DFT results

Within r2SCAN+rVV10, the reaction C5H13O2Si* + H2 → C5H14O2Si + H* at a full inhibitor layer of trimethoxy(propyl)silane (bound by Si(nPr)(OMe)3 → SiC5H13O2* + CH2O* + ½ H2; 2.0 per nm²) on clean (110) facet of W (surface cell area 1.48 nm²) (remark: this method missed its lab check on layers' densities and losses; the reference surface relaxed to a lower form) is found to have a reaction energy with the products still adsorbed, referenced to the separated reactants of -0.39 eV, a reaction energy from the separated reactants to the separated products of 1.38 eV and an energy required to desorb the gaseous product of 1.77 eV.
the reaction RuCp(CO)2* → RuCp(CO)* + CO* on Ru(10-11) was studied in r2SCAN+rVV10//rev-vdW-DF2 (remark: this method puts whole depositions too far uphill), where its reaction energy with each species adsorbed separately equals -0.36 eV.
the reaction of adsorbed Al(CH3)3 with adsorbed MoO2Cl2 to form adsorbed Al(CH3)3Cl and MoO2Cl on Mo(110) was studied in r2SCAN+rVV10//rev-vdW-DF2 (remark: this method puts whole depositions too far uphill; a pose with a barely broken bond is lower), where its reaction energy with each species adsorbed separately equals 0.95 eV.
SiBr2Cl2* dissociation to SiBrCl2* + Br* over the hexagonal MoSi2(10-11) surface with Si termination was studied in r2SCAN+rVV10//rev-vdW-DF2 (remark: not checked against measurements; the surface itself rearranges), where its reaction energy with each species adsorbed separately equals -1.03 eV.
The reaction O-H* + Hf(NMe2)4 → O-Hf(NMe2)3* + HNMe2 (Hf(NMe2)4 = tetrakis(dimethylamido)hafnium) at a full inhibitor layer of CF3COOH (bound by CF3COOH + OH* → C2O2F3* + H2O; 3.4 per nm²) on amorphous SiO2 with 4.1 OH per nm² (1.45 nm² cell) was studied in optB88-vdW//r2SCAN+rVV10 (remark: not checked against measurements; one patch of a glass that a learned potential made; the slab has a lower form), where its reaction energy with the products still adsorbed, referenced to the separated reactants equals -1.06 eV and its reaction energy from the separated reactants to the separated products equals -0.65 eV.
The reaction O-H* + Ru(EtCp)2 → O-Ru(EtCp)* + EtCpH (Ru(EtCp)2 = bis(ethylcyclopentadienyl)ruthenium) at a full inhibitor layer of trimethoxy(propyl)silane (bound by Si(nPr)(OMe)3 + H* → SiC5H13O2* + CH4O; 2.5 per nm²), less one molecule per cell, on non-crystalline HfO2 with 6.7 surface OH groups per square nanometer (surface cell area 1.19 nm²) was studied in ωB97M-V//r2SCAN+rVV10 (remark: not checked against measurements; a surface atom is drawn up, over an unknown barrier; one patch of a glass that a learned potential made; the separated products may be too high), where its reaction energy from the separated reactants to the separated products equals 3.29 eV.
Within RPBE//rev-vdW-DF2, the reaction Ti(N(CH3)2)3(NH2)(Cp)* → Ti(N(CH3)2)3Cp(NH)* + H* on N/Ti-terminated TiN(100) (remark: this method puts whole depositions too far uphill) is found to have a reaction energy with each species adsorbed separately of 0.57 eV.
Within HSE06-D3(BJ)//r2SCAN+rVV10, the reaction O-H* + Ru(cymene)(chd) → O-Ru(chd)(cymene·H)* (Ru(cymene)(chd) = (1,3-cyclohexadiene)(p-cymene)ruthenium) on β-Si3N4(0001) with 6.0 OH and 6.0 NH per nm² (1.50 nm² cell) (remark: not checked against measurements; the slab has a lower form) is found to have an adsorbed-product state energy with respect to the isolated reactants (with annealing of the surface) of -0.01 eV.
Within RPBE//rev-vdW-DF2, the reaction Ir(cyclo[CH2CHCHCHCHCH])(EtCp)* → Ir(EtCp)* + cyclo[CH2CHCHCHCHCH]* on Ir(111) (remark: this method puts whole depositions too far uphill) is found to have a reaction energy with each species adsorbed separately of -1.20 eV.
Within rev-vdW-DF2//r2SCAN+rVV10, the reaction B2H6 → B2H5* + H* on bare Si(100) slab with buckled Si–Si dimers in p(2×2) periodicity (surface cell area 1.18 nm²) (remark: not checked against measurements; other bonds change too) is found to have a reaction energy with the products still adsorbed, referenced to the separated reactants of -1.55 eV.